DFT results

| compound | space group | case | functional | remark | frequency below which phonons carry 50% of the heat [THz] | phonon mean-free-path threshold below which 50% of heat conduction occurs [nm] |
|---|---|---|---|---|---|---|
| 4H-carborundum | - | carbon-site manganese, 4H polytype, quasi-cubic (k) C site, charge +1, 2 unpaired electrons, Mn relaxed off the site, like an interstitial beside a vacancy, no free-carrier scattering, 1e20 defects/cm³, 300 K, relaxation-time approximation | r2SCAN + T-matrix and Boltzmann transport | this method missed its lab check on dopants that give free carriers; the defect's scattering is probably a little low; leaves out scattering by the defect's spin or reorientation | 2.4 | 2100 |
| ZnInGaO4 (indium gallium zinc oxide) | R3m | Mn_In defect, RTA at 300 K, ordered configuration, 1×10²⁰ cm⁻³ defects in the +1 charge state with 3 unpaired electrons each, without scattering by free carriers | PBEsol (partly with r2SCAN force constants) + T-matrix and Boltzmann transport | the same calculation in r2SCAN missed its lab check on dopants that give free carriers; the defect's scattering is probably a little low; leaves out scattering by the defect's spin or reorientation; the change in the bonds probably reaches beyond the atoms calculated; the real, disordered material conducts heat much less well | 1.6 | 200 |